Calculated properties

At the PBEsol level, Bi substituting for W in triclinic CuWO4 (1/4 substitution) (remark: not the ground state; doubtful: two programs disagree under PBEsol) shows a substitution energy of 6.42 eV.